DFT results

Gd4BiSbO4 (space group P4/mmm) (1 + 1 superlattice) was studied in r2SCAN, where its density of states within about 0.4 eV of the Fermi level equals 0.135 states/eV per atom, its spin polarisation near the Fermi level equals -2.59 %, its shear modulus (Hill average) equals 34.72 GPa, its Young's modulus (Hill average) equals 90.01 GPa, its largest spin moment on one atom equals 6.915 μB and its Poisson's ratio (Hill average) equals 0.296.